DFT (r2SCAN) gives gallium on the germanium site (GaGe) in barium magnesium germanide Ba₂Mg₆Ge₃ (space group P31m) (substitution level 1/9) a lattice parameter along the a axis of 8.510 angstrom, a lattice parameter c of 4.638 angstrom, an average nearest-neighbor distance at the 5-coordinate dopant site of 2.811 angstrom and a ΔV/V (per-atom volumes) of 0.521 %.
DFT (PBEsol) gives a (112̄0)-oriented film of hafnium nitride HfN (around 8 Å in thickness) a lattice parameter along the a axis of 5.461 angstrom, a cell length b of 10.61 angstrom, a nearest-neighbor distance averaged over all atoms of 2.134 angstrom and a thickness excluding van der Waals radii of 6.179 angstrom.
DFT (r2SCAN) gives Ge substituting for Sn in D019 Ti3Sn (space group P63/mmc) (1 in 6) a lattice parameter along the a axis of 5.852 angstrom, a lattice parameter c of 4.727 angstrom, an average nearest-neighbor distance at the 12-coordinate dopant site of 2.856 angstrom and a ΔV/V (per-atom volumes) of -1.718 %.
DFT (r2SCAN) predicts that tin on the copper site (SnCu) in infinite-layer CaCuO₂ (Sn doping level: 25%) has a lattice parameter along the a axis of 3.931 angstrom, a lattice parameter c of 3.212 angstrom, an average nearest-neighbor distance at the 4-coordinate dopant site of 2.086 angstrom and a ΔV/V (per-atom volumes) of 6.773 %.